First-principles data

compound; case; method; remark; result
gas-phase dissociative electron attachment e⁻ + BMeBr → BMe + Br⁻; -; PBE0-D3(BJ)//ωB97X-D3(BJ); not checked against measurements; 0 K thermochemical limit for the reaction 0.34 eV
AlN(10-10), with one F on each top Al and one H on each top N, after adsorbing 1.1 HF per nm²; surface unit cell of 0.93 nm²; r2SCAN+rVV10; -; "average Bader charge on added H atoms coordinated to 1 F 0.75 e; r(H-F), average bond length for added H atoms bonded to 1 F 0.940 Å"
monoclinic hafnium(IV) oxide; point defect C_i; DD-RSH-CAM; "a lower state may be missing; a charge may not be stable; this method missed its lab check"; "charge-state transition level (2+/+) referenced to the VBM 4.36 eV; charge-state transition level (2+/+) under the CBM 2.42 eV; charge-state transition level (+/0) referenced to the VBM 4.49 eV; donor ionization energy (+/0) 2.30 eV"
H-covered Si(001)-2×1 with unrebonded SB steps; "reaction Ge2H6(g) + H* → GeH3* + GeH4(g) (exchange with a surface group; the molecule's Ge atom gives one of its own H atoms to the leaving group, and takes the surface's) at a surface Si atom at a step's edge, 4.73 nm² cell"; r2SCAN+rVV10; not checked against measurements; "surface reaction barrier from the adsorbed reactant, E_act 1.54 eV; transition-state energy relative to the separated reactants 1.22 eV; activation energy of the reverse reaction starting from the adsorbed products 1.41 eV; overall energy barrier including desorption (largest rise from any state to a later one) 1.54 eV"